Simulation summary

compound, symmetry, functional, remark, result
NaDyIn2Cl6, R3, r²SCAN+rVV10 shifted to the HSE06 gap, -, refractive index extrapolated to infinite wavelength 1.91; high-frequency dielectric constant ε_∞ 3.63; real refractive index (589 nm) 1.97; optical anisotropy Δn in the long-wavelength limit 0.014; birefringence value (Δn) at λ = 589 nm 0.014; Abbe number 21
TiFeZn, I4mm, r²SCAN, -, electric field gradient V_zz at Ti 1.50 ×10²¹ V/m²; Ti quadrupolar asymmetry parameter η_Q 0.00; magnitude of C_Q(Ti) 8.96 MHz; maximum titanium nuclear quadrupole resonance (NQR) frequency 1.92 MHz; electric field gradient V_zz at Fe 0.51 ×10²¹ V/m²; Fe quadrupolar asymmetry parameter η_Q 0.00
Mg4Pd5Bi4, R3m, r²SCAN, -, d_NN(Mg–Pd) 2.71 angstrom; d_NN(Pd–Bi) 2.77 angstrom
TlSn2Cl6, C2/m, r²SCAN+rVV10, -, orbital-resolved DOS at E_F for Tl 6s (eV⁻¹ per Tl atom) 0.004; orbital-resolved DOS at E_F for Tl 6p (eV⁻¹ per Tl atom) 0.009; orbital-resolved DOS at E_F for Sn 5s (eV⁻¹ per Sn atom) 0.23; orbital-resolved DOS at E_F for Sn 5p (eV⁻¹ per Sn atom) 0.088; orbital-resolved DOS at E_F for Cl 3p (eV⁻¹ per Cl atom) 0.097
ZrNiCuSi2, I-4m2, r²SCAN, -, enthalpy of formation -0.70 eV per atom
FeIr2, C2/m, r²SCAN, -, elastic stiffness C44 185 GPa; elastic stiffness C55 127 GPa; elastic stiffness C66 193 GPa; elastic stiffness C15 31.5 GPa; elastic stiffness C25 9.2 GPa; elastic stiffness C35 -58.3 GPa
VCoNi, Cmcm, r²SCAN, -, orbital-resolved DOS at E_F for V 3d (eV⁻¹ per V atom) 0.60; orbital-resolved DOS at E_F for Co 3d (eV⁻¹ per Co atom) 0.32; orbital-resolved DOS at E_F for Ni 3d (eV⁻¹ per Ni atom) 0.33
Hf2IrAu, P4/mmm, r²SCAN, elastically unstable, elastic stiffness C11 162 GPa; elastic stiffness C12 181 GPa; elastic stiffness C13 176 GPa; elastic stiffness C33 227 GPa; elastic stiffness C44 57.1 GPa; elastic stiffness C66 56.4 GPa
Na2BaSrBr6, R3, r²SCAN+rVV10, -, electron band mass 0.37 m_e
CrFe2Ni, Cmm2, r²SCAN, -, 3d orbital population per Cr atom (occupied states) 5.2; occupied Cr 3d band center relative to the Fermi level -2.24 eV; 3d orbital population per Fe atom (occupied states) 6.7; occupied Fe 3d band center relative to the Fermi level -2.65 eV; 3d orbital population per Ni atom (occupied states) 8.8; occupied Ni 3d band center relative to the Fermi level -2.28 eV
MnRhAs2, Pmc21, r²SCAN, -, worst-axis ρ_0λ 34.8 ×10⁻¹⁶ Ω m²
La2TiIr3Si4, P-4m2, r²SCAN, -, mean Bader charge on lanthanum atoms 1.58 e; mean Bader charge on titanium atoms 1.30 e; mean Bader charge on iridium atoms -1.89 e; mean Bader charge on silicon atoms 0.31 e